β-Si3N4(0001) (NH2: 6.0/nm², NH: 6.0/nm²), reaction N-SiH2(NH2)* + NH3 → N-SiH(NH2)2* + H2 (co-reactant's ligand exchange; following N-H* + SiH2(NEt2)2 → N-SiH2(NEt2)* + HNEt2 and then N-SiH2(NEt2)* + NH3 → N-SiH2(NH2)* + HNEt2; the grafted Si is bonded to one NH of the surface), in-plane supercell area of 1.50 nm² by r²SCAN+rVV10 => equilibrium length of the product's newly created Si-N bond 1.73 Å, equilibrium length of the product's newly created H-N bond 1.01 Å